First-principles data

| Compound | System | Theory | Remark | Result |
|---|---|---|---|---|
| COOH adsorbate on Ru(0001) predosed with 1.3 dmbd per square nanometre | 1.59 nm² cell, dmbd: 2,3-dimethylbutadiene | RPBE//rev-vdW-DF2 | the same calculation in rev-vdW-DF2 missed its lab check on clean surfaces | formation energy (against H2O(g), CH4(g) and H2(g)) 1.85 eV |
| interstitial O in amorphous Ga-Zn oxide (Ga:Zn = 1:2) | at a site where it rests at charge 0 as a peroxide ion, with O bonded to Zn at 1.96 Å, Ga at 1.98 Å, and O bonded to Ga at 1.89 Å, Zn at 2.08 Å, Fermi level at the conduction band minimum, against ½O2 | DD-PBE0 | a learned potential made the glass; not checked against measurements, and a related check on crystals missed; a single hole may be bound too weakly; one site in one model | formation energy (charge -1) -0.77 eV |
| BF_ads on iridium (100) | - | optB88-vdW//rev-vdW-DF2 | the same calculation in rev-vdW-DF2 missed its lab check | formation energy (against BH3(g), HF(g) and H2(g)) -3.55 eV |
| near-interface Si vacancy at SiO2 on Si(001) (model 3) | interface 1, 4.9 Å deep in Si, site with Si coordination number 4, μe at the VBM of Si, Si as the atomic reservoir | HISS | one site in one model; not checked against measurements | formation energy (charge +2) 4.03 eV; formation energy (charge +1) 3.85 eV; formation energy (charge -2) 6.23 eV |
| CH3C(CH)N adsorbed on the (010) surface of NiSi with mixed Ni/Si termination (lattice parameters b < a < c) | - | RPBE//rev-vdW-DF2 | the same calculation in rev-vdW-DF2 missed its lab check | formation energy (against CH4(g), NH3(g) and H2(g)) 3.78 eV |
| W on Hf's site near the interface of monoclinic HfO2(001) on amorphous SiO2 | 1.1 Å into the monoclinic HfO2 from interface 2, at a site bonded to 7 O, Fermi level at the VBM of monoclinic HfO2, against bcc W and hcp Hf | r²SCAN | one site in one model; includes a wider rearrangement of the stack; not checked against measurements | formation energy (charge -2) 15.17 eV; formation energy (charge -3) 20.17 eV |
| CH3N(CH2)CH3* on Al-terminated NiAl(100) | - | rev-vdW-DF2 | this method missed its lab check | formation energy (against CH4(g), NH3(g) and H2(g)) 1.25 eV |
| an Al vacancy near the interface of SiO2 on the polar faces of Al0.25Ga0.75N | 0.6 Å into the Al0.25Ga0.75N from interface 1, the metal face, (0001), of Al0.25Ga0.75N against SiO2, at a site bonded to 3 N + 1 O, Fermi level at the VBM of Al0.25Ga0.75N, against fcc Al | HISS | one site in one model; the defect moves or rebonds away from this site; includes a wider rearrangement of the stack; a hybrid's energy for a metal is a doubtful reference; not checked against measurements | formation energy (charge +4) 1.77 eV |
| CH2CH2I on O/Mo(110) at an O precoverage of 10.7 atoms/nm² | surface cell area 1.12 nm² | optB88-vdW//rev-vdW-DF2 | the same calculation in rev-vdW-DF2 missed its lab check on clean surfaces; the layer rearranges into a higher form than its reference, and a lower one may exist; the layer has a lower arrangement that the search missed | formation energy (against CH4(g), HI(g) and H2(g)) 0.81 eV |
| interstitial O near the Al2O3/GaN(0001) interface | 5.4 Å into the GaN from interface 2, the N face, (000-1), of GaN against Al2O3, bonded to 4 Ga at charge +2, bonded to 2 Ga + 1 N at charge 0, Fermi level at the VBM of GaN, against O2 molecules | HSE | one site in one model; not checked against measurements | formation energy (charge 0) 1.86 eV |
| SiH3SiH2 adsorbed on the Si-terminated (10-12) face of TaSi2 after preadsorption of 3.9 N(CH3)2 species per nm² | surface cell area 1.53 nm² | optB88-vdW//rev-vdW-DF2 | the same calculation in rev-vdW-DF2 missed its lab check on clean surfaces; the surface itself rearranges; an adsorbed state may be short-lived | formation energy (against SiH4(g) and H2(g)) -0.76 eV; change in adsorption energy from the clean surface (positive if weaker) 0.24 eV |
| SiHI2 on Ru/Si-terminated RuSi(110) (CsCl type) with 5.1 I/nm² precoverage | surface cell area 0.97 nm² | optB88-vdW//rev-vdW-DF2 | the same calculation in rev-vdW-DF2 missed its lab check on clean surfaces | formation energy (against HI(g), SiH4(g) and H2(g)) -1.91 eV; change in adsorption energy from the clean surface (positive if weaker) 1.53 eV |
| MoH on the Mo/Si-terminated (110) surface of tetragonal MoSi2 | - | RPBE//rev-vdW-DF2 | the same calculation in rev-vdW-DF2 missed its lab check | formation energy (against Mo(s) and H2(g)) 1.38 eV |
| an O vacancy near the interface of monoclinic ZrO2(001) on amorphous SiO2 | 3.5 Å into the monoclinic ZrO2 from interface 2, at a site bonded to 3 Zr, Fermi level at the VBM of monoclinic ZrO2, against O2 molecules | r²SCAN | one site in one model; a nearby site is lower; a lower state of another sort isn't counted; not checked against measurements | formation energy (charge +1) 3.09 eV |
| atomic N adsorbed on Al-terminated D023-ZrAl3(110) | - | r2SCAN+rVV10//rev-vdW-DF2 | the same calculation in rev-vdW-DF2 missed its lab check | formation energy (against NH3(g) and H2(g)) -0.51 eV |
| SiHF2/Ti5Si3(0001) with mixed Si/Ti termination | - | RPBE//rev-vdW-DF2 | the same calculation in rev-vdW-DF2 missed its lab check; the program warned about an electronic state | formation energy (against HF(g), SiH4(g) and H2(g)) -3.41 eV |
| CCHC(O)O_ads on platinum (111) | - | rev-vdW-DF2 | this method missed its lab check | formation energy (against CH4(g), H2O(g) and H2(g)) 4.53 eV |
| Si substituting for Al near the a-Al2O3/a-SiO2 interface | 1.7 Å into the amorphous Al2O3 from interface 2, at a site bonded to 4 O, Fermi level at the VBM of amorphous Al2O3, against Si and fcc Al | HSE | one site in one model; includes a wider rearrangement of the stack; not converged with the cell's size; a hybrid's energy for a metal is a doubtful reference; not checked against measurements | formation energy (charge +1) -2.14 eV |
| Al vacancy near the interface of Si3N4 deposited on the polar faces of Al0.25Ga0.75N | 1.4 Å into the Al0.25Ga0.75N from interface 2, the N face, (000-1), of Al0.25Ga0.75N against Si3N4, at a site bonded to 4 N, Fermi level at the VBM of Al0.25Ga0.75N, against fcc Al | HSE | one site in one model; includes a wider rearrangement of the stack; not converged with the cell's size; a hybrid's energy for a metal is a doubtful reference; not checked against measurements | formation energy (charge -2) 12.38 eV; formation energy (charge -3) 14.70 eV |
| near-interface C_Si defect in SiO2/4H-SiC(1-100) | 0.3 Å into the 4H-SiC from interface 2, at a site bonded to 3 C + 1 O, Fermi level at the VBM of 4H-SiC, against graphite and Si | HISS | one site in one model; not checked against measurements | formation energy (charge +1) 5.05 eV; formation energy (charge 0) 5.62 eV; formation energy (charge -1) 9.54 eV; formation energy (charge -2) 13.55 eV |
| SiH3SiH2SiH2 adsorbed on Si-terminated Mo3Si(110) precovered with 8.9 Cl per nm² | 1.35 nm² cell | optB88-vdW//rev-vdW-DF2 | the same calculation in rev-vdW-DF2 missed its lab check on clean surfaces; the surface itself rearranges; the layer rearranges into a higher form than its reference, and a lower one may exist; an adsorbed state may be short-lived | formation energy (against SiH4(g) and H2(g)) 0.37 eV |
| In substituting for Hf near the a-HfO2/a-InGa3Zn2O8 interface | interface 1, 1.8 Å into amorphous HfO2, O coordination 6, Fermi energy at the top of the a-InGa3Zn2O8 valence band, referenced to tetragonal In and hcp Hf | HISS | one site in one model; a hybrid's energy for a metal is a doubtful reference; not checked against measurements | formation energy (charge +1) 5.36 eV; formation energy (charge 0) 7.95 eV; formation energy (charge -1) 9.98 eV |
| BHF adsorbed on Rh(100) | - | optB88-vdW//rev-vdW-DF2 | the same calculation in rev-vdW-DF2 missed its lab check; some starts fell apart, so it may be short-lived | formation energy (against BH3(g), HF(g) and H2(g)) -2.40 eV |
| a Ge vacancy near the interface of HfO2 on Ge(001) | 1.8 Å into the Ge from interface 1, the upper (001) face of Ge against HfO2, at a site bonded to 4 Ge, Fermi level at the VBM of Ge, against Ge | HSE | one site in one model; includes a wider rearrangement of the stack; not converged with the cell's size; not checked against measurements | formation energy (charge +1) -1.22 eV; formation energy (charge 0) 0.80 eV; formation energy (charge -1) 0.85 eV; formation energy (charge -2) 1.20 eV; formation energy (charge -3) 3.28 eV; formation energy (charge -4) 4.46 eV |
| Ga vacancy near the Al2SiO5/GaN(0001) interface | 3.5 Å deep into the GaN at interface 1 (Ga-face (0001) GaN vs Al2SiO5), site with 4 N neighbours, Fermi energy at the GaN VBM, α-Ga as the Ga reservoir | HISS | one site in one model; the defect moves or rebonds away from this site; includes a wider rearrangement of the stack; not converged with the cell's size; an unsure charge correction; a hybrid's energy for a metal is a doubtful reference; not checked against measurements | formation energy (charge +4) 0.07 eV |
| interstitial O near the interface of HfO2/SiO2 on Si(110) | 2.3 Å into the amorphous HfO2 from interface 3, the second interface of SiO2 with HfO2, bonded to 3 Hf + 1 O at charge 0, bonded to 2 Hf at charge -2, Fermi level at the VBM of Si, against O2 molecules | HISS | one site in one model; not checked against measurements | formation energy (charge 0) 0.86 eV |
| Ga_Si substitutional defect near the amorphous SiO2–amorphous InGaZnO4 interface, model 2 | 2.8 Å into the amorphous SiO2 from interface 1, at a site bonded to 4 O, Fermi level at the VBM of amorphous InGaZnO4, against α-Ga and Si | r²SCAN | one site in one model; not checked against measurements | formation energy (charge -1) 5.77 eV |
| interstitial O atom near the interface of a Si4O5N2 layer on Si(001) | 5.4 Å into the Si from interface 1, bonded to 2 Si at charge 0, Fermi level at the VBM of Si, against O2 molecules | HSE | one site in one model; not checked against measurements | formation energy (charge 0) -2.92 eV |
| O vacancy near the amorphous La2O3/amorphous SiO2 interface | depth 5.8 Å in a-La2O3 from interface 2, site with 3 La bonds, Fermi level at the a-La2O3 valence-band maximum, referenced to O2 molecules | r²SCAN | one site in one model; a lower structure may be missing; not checked against measurements | formation energy (charge +2) -0.66 eV |
| H interstitial in the interfacial region of amorphous SiO2 on the (-201) surface of β-Ga2O3 | 1.5 Å into the amorphous SiO2 from interface 2, bonded to 1 O at charge +1, bonded to 1 Ga at charge -1, Fermi level at the VBM of β-Ga2O3, against H2 molecules | HSE | one site in one model; the H stays a proton, with its electrons on the stack's own atoms; not checked against measurements | formation energy (charge 0) 1.11 eV |
| near-interface V_Ga at the Al2O3/In0.5Ga0.5As(001) interface, As-terminated | 8.4 Å into the In0.5Ga0.5As from interface 2, the lower As-terminated (001) face of In0.5Ga0.5As against Al2O3, at a site bonded to 4 As, Fermi level at the VBM of In0.5Ga0.5As, against α-Ga | r²SCAN | one site in one model; the defect moves or rebonds away from this site; not checked against measurements | formation energy (charge 0) 3.42 eV |
| Hf(HF)(NH)F2 adsorbed on Hf/N-terminated HfN(100) | - | r2SCAN+rVV10//rev-vdW-DF2 | the same calculation in rev-vdW-DF2 missed its lab check; some starts fell apart, so it may be short-lived | formation energy (against Hf(s), HF(g), NH3(g) and H2(g)) -7.01 eV |